Calculated properties

DFT-r2SCAN predicts that K$_{2}$CuP$_{2}$O$_{7}$ (#113) (remark: without LO-TO splitting) has a highest zone-center phonon of 1199 cm⁻¹.

r2SCAN + SOC gives conduction-band electrons in Ba$_{7}$In$_{2}$Se$_{6}$F$_{8}$ (#12) a highest power factor over relaxation time (300 K) of 5.2 ×10¹⁰ W/(m K² s), a highest power factor over relaxation time (600 K) of 11 ×10¹⁰ W/(m K² s) and a highest power factor over relaxation time (900 K) of 16 ×10¹⁰ W/(m K² s).

r2SCAN + SOC gives conduction-band electrons in Bi$_{3}$O$_{4}$F (#13) a Seebeck coefficient at 300 K (doping 1e+18 per cm³) of -434 μV/K, a Seebeck coefficient at 300 K (doping 1e+19 per cm³) of -241 μV/K, a Seebeck coefficient at 300 K (doping 1e+20 per cm³) of -92 μV/K and a Seebeck coefficient at 300 K (doping 1e+21 per cm³) of -53 μV/K.

r2SCAN + SOC predicts that holes in CdI2-type MgI2 (P-3m1) has a Seebeck coefficient at 300 K (doping 1e+18 per cm³) of 561 μV/K, a Seebeck coefficient at 300 K (doping 1e+19 per cm³) of 366 μV/K, a Seebeck coefficient at 300 K (doping 1e+20 per cm³) of 190 μV/K and a Seebeck coefficient at 300 K (doping 1e+21 per cm³) of 64 μV/K.

DFT-r2SCAN gives orthorhombic Eu$_{2}$TiO$_{5}$ (T/K = 600) a cubic forces at classical thermal displacements percent of harmonic of 21, a four phonon percent of heat carrying phonons scattering of 8 and a tunnelling percent of conductivity of 20.

DFT-r2SCAN gives parakeldyshite (Na2ZrSi2O7) (P-1) a mean phonon frequency (Na) of 166 cm-1, a mean phonon frequency (Zr) of 233 cm-1, a mean phonon frequency (Si) of 595 cm-1 and a mean phonon frequency (O) of 482 cm-1.

DFT-r2SCAN predicts that geikielite (MgTiO3) (R-3) has a mean phonon frequency (Mg) of 317 cm-1, a mean phonon frequency (Ti) of 333 cm-1 and a mean phonon frequency (O) of 456 cm-1.

DFT-r2SCAN gives Ag2MgGeS4 (Pmn21) a refractive indices for light polarised (along a) of 2.292, a refractive indices for light polarised (along b) of 2.398 and a refractive indices for light polarised (along c) of 2.406.

DFT-r2SCAN gives LiScPdGe (F-43m) (at 300 K) a frequency below which heat is carried (50%) of 66 cm-1 and a frequency below which heat is carried (90%) of 121 cm-1.

DFT-r2SCAN predicts that the strontium calcium oxide Sr$_{4}$CaO$_{5}$ (#87) has a static dielectric constant of 19.3.

DFT-r2SCAN gives L12 Ni$_{3}$Sn (T/K = 600) a cubic forces at classical thermal displacements percent of harmonic of 23, a four phonon percent of heat carrying phonons scattering of 20 and a tunnelling percent of conductivity of 5.

r2SCAN + SOC gives p-type carriers in gallium aluminum fluoride GaAlF$_{6}$ (#148) (remark: The holes are so heavy that they may hop rather than move in bands, which the calculation assumes) a Seebeck coefficient at 600 K (doping 1e+18 per cm³) of 898 μV/K, a Seebeck coefficient at 600 K (doping 1e+19 per cm³) of 699 μV/K, a Seebeck coefficient at 600 K (doping 1e+20 per cm³) of 501 μV/K and a Seebeck coefficient at 600 K (doping 1e+21 per cm³) of 303 μV/K.